First-principles data

Task: estimate the LDA result for a sheet of GeS.
Answer: directionally averaged hole effective mass (harmonic mean) 0.210 m_e and average in-plane Young's modulus Y_2D 32.82 N/m

Task: estimate the PBE result for Li2CdZnP2 (R3m) (-3% uniaxial strain parallel to [1-100]).
Answer: directionally averaged hole effective mass (harmonic mean) 0.227 m_e, E_strain 5.310 meV/atom and uniaxial tensile stress (negative in compression) -3.219 GPa

Q: What does mBJ give for MnSiN2 (Pna21)?
A: The directionally averaged hole effective mass (harmonic mean) is 1.545 m_e and the maximum spin magnetic moment on a single atom is 4.120 μB.

Q: What does optB88-vdW give for Mg5ZnO6 (Cmmm)?
A: The directionally averaged hole effective mass (harmonic mean) is 0.856 m_e.

Q: What does LDA give for SnSi3 (P3) (remark: doubtful: the gap is so narrow that the bands may be inverted)?
A: The directionally averaged hole effective mass (harmonic mean) is 0.177 m_e.

Q: What does LDA give for Ga5P2As3 (I-4m2) (-1.6% (001) biaxial strain)?
A: The directionally averaged hole effective mass (harmonic mean) is 0.140 m_e, the E_strain is 4.846 meV/atom and the avg. in-plane stress (+ = tension) is -2.235 GPa.

Task: estimate the r²SCAN result for TaVO5 (Pm) (pressure: 10 GPa).
Answer: directionally averaged hole effective mass (harmonic mean) 1.748 m_e

Q: What does PBE+D3(BJ) give for As2S3 (arsenic trisulfide) (C2/m) (at the lattice parameters of As2Se3)?
A: The directionally averaged hole effective mass (harmonic mean) is 0.586 m_e.

Q: What does PBE give for Hf3ZrO8 (P2/m) (pressure: 3 GPa)?
A: The directionally averaged hole effective mass (harmonic mean) is 1.994 m_e.

Task: estimate the PBEsol result for BaSrZr2O6 (Amm2) (-1.5% uniaxial strain parallel to [010]) (remark: doubtful).
Answer: directionally averaged hole effective mass (harmonic mean) 1.295 m_e

Task: estimate the PBEsol result for SnSiO4 (P2).
Answer: directionally averaged hole effective mass (harmonic mean) 5.334 m_e

Q: What does LDA give for ScGaAlN3 (P3m1) (+1.8% shear strain between [1-100] and [11-20])?
A: The directionally averaged hole effective mass (harmonic mean) is 0.619 m_e.